First-principles data

## Rh (Fm-3m), free-standing 1.1 nm thick (111) film, 5 atomic layers, with 8 O atoms/nm² adsorbed in an ordered layer on the top face
DFT (r2SCAN) results
remark: not checked against measurements; magnetic here, unlike the bulk, perhaps spuriously
oxygen adsorption energy ΔE_ads per adatom (referenced to ½ O2, negative if favorable, without zero-point correction): -2.01 eV

## ruthenium aluminide (RuAl) (Pm-3m), self-supporting film (orientation (111), thickness 0.78 nm), thickness 9 atomic layers, two Al-terminated surfaces, plus an ordered top-side O adlayer, areal density 6.5 at./nm²
PBEsol on rescaled r²SCAN geometries results
remark: not checked against measurements
oxygen adsorption energy ΔE_ads per adatom (referenced to ½ O2, negative if favorable, without zero-point correction): -2.75 eV

## TaN (P-6m2), free-standing 0.72 nm thick (0001) film, 5 atomic layers, both faces Ta-terminated, with 6.7 O atoms/nm² adsorbed in an ordered layer on the top face
RPBE on rescaled r²SCAN geometries results
remark: not checked against measurements
oxygen adsorption energy ΔE_ads per adatom (referenced to ½ O2, negative if favorable, without zero-point correction): -5.04 eV

## iridium (Ir) (Fm-3m), self-supporting film (orientation (111), thickness 1.11 nm), slab of 5 atomic layers, ordered O adlayer (7.8 atoms/nm²) on the top surface
DFT (r2SCAN) results
remark: not checked against measurements
oxygen adsorption energy ΔE_ads per adatom (referenced to ½ O2, negative if favorable, without zero-point correction): -1.70 eV

## NbAs (I41md), free-standing 1.77 nm thick (001) film, 12 atomic layers, unlike faces with the top one Nb-terminated, with 8.3 O atoms/nm² adsorbed in an ordered layer on the top face
RPBE on rescaled r²SCAN geometries results
remark: not checked against measurements
oxygen adsorption energy ΔE_ads per adatom (referenced to ½ O2, negative if favorable, without zero-point correction): -3.71 eV

## tungsten (W) (Im-3m), self-supporting film (orientation (110), thickness 0.67 nm), slab of 3 atomic layers, ordered O adlayer (7 atoms/nm²) on the top surface
DFT (r2SCAN) results
remark: not checked against measurements
oxygen adsorption energy ΔE_ads per adatom (referenced to ½ O2, negative if favorable, without zero-point correction): -4.31 eV

## nickel monosilicide (NiSi) (Pnma), self-supporting film (orientation (001), thickness 0.84 nm), 12 atomic layers thick, terminated on each side by Si 0.59 Å above the next Ni plane before relaxation, ordered top-side O adsorption at 5.9×10¹⁴ atoms/cm²
DFT (r2SCAN) results
remark: not checked against measurements
oxygen adsorption energy ΔE_ads per adatom (referenced to ½ O2, negative if favorable, without zero-point correction): -3.12 eV

## cobalt aluminide (CoAl) (Pm-3m), self-supporting film (orientation (110), thickness 1.2 nm), slab of 6 atomic layers, ordered O adlayer (8.9 atoms/nm²) on the top surface
RPBE on rescaled PBEsol geometries results
remark: not checked against measurements
oxygen adsorption energy ΔE_ads per adatom (referenced to ½ O2, negative if favorable, without zero-point correction): -2.99 eV